DFT results

At the GGA-PBE level, BaO6SrTi2 (P4/mmm) (under 6 GPa) shows a change in volume of -3.318 %.

At the GGA-PBE level, InLa4Si4Sn (P4/m) (under 1.5 GPa) shows a change in volume of -2.375 %.

At the GGA-PBEsol level, Bi2GeS2Te2 (I-4m2) (under 6 GPa) shows a change in volume of -9.223 %.

At the GGA-PBEsol level, Se5TaV (I4mm) (under 1.5 GPa) shows a change in volume of -3.235 %.

According to GGA-PBEsol, NaORb (P4/nmm) (under 3 GPa) has a change in volume of -12.11 %.

According to LDA, MgIn2GeO6 (P-6m2) (at 8 GPa) has a change in volume of -4.151 %.

At the GGA-PBE level, Cd4S5TeZn2 (P3m1) (under 2 GPa) shows a change in volume of -3.434 %.

According to GGA-PBEsol, BaO6PbZr2 (P4/mmm) (under 3 GPa) has a change in volume of -1.719 %.

According to r²SCAN, HfO6Pb2Ti (P4/mmm) (under 3 GPa) has a change in volume of -1.574 %.

According to r²SCAN, La2Si3Y2 (P-6m2) (under 1.5 GPa) has a change in volume of -2.744 %.

At the GGA-PBEsol level, La4TiCAs4 (P-6m2) (at 6 GPa) shows a change in volume of -9.267 %.

According to GGA-PBE, BaZnSe2 (P3m1) (at 1 GPa) has a change in volume of -3.564 %.

According to GGA-PBE, N7Nb5TaTi (I4mm) (under 4 GPa) has a change in volume of -1.281 %.

According to GGA-PBEsol, Sn2FeNbO6 (P4/mmm) (at 3 GPa) has a change in volume of -1.808 %.

At the GGA-PBE level, ordered Al0.25Ga0.75Sb (P3m1) (under 4 GPa) shows a change in volume of -7.222 %.

At the GGA-PBEsol level, Co4NiRh (P3m1) (under 6 GPa) shows a change in volume of -2.357 %.

At the GGA-PBE level, CoAg3Cu2 (P4mm) (at 3 GPa) shows a change in volume of -2.451 %.

According to GGA-PBEsol, GePd2 (P6_3/mmc) (under 5 GPa) has a change in volume of -2.596 %.

At the GGA-PBEsol level, InNPTl (R3m) (under 3 GPa) shows a change in volume of -3.427 %.

According to GGA-PBEsol, GdYN2 (P-6m2) (at 10 GPa) has a change in volume of -6.326 %.

According to GGA-PBEsol, Ag2Al2Au3Cu2 (P3m1) (under 1.5 GPa) has a change in volume of -1.020 %.

According to PBE+D3(BJ), MoReSe8W2 (P3m1) (under 4 GPa) has a change in volume of -5.955 %.

According to PBE+D3(BJ), ReSe4W (P-6m2) (under 3 GPa) has a change in volume of -5.170 %.

At the GGA-PBEsol level, Nb3P (I-42m) (under 5 GPa) shows a change in volume of -2.279 %.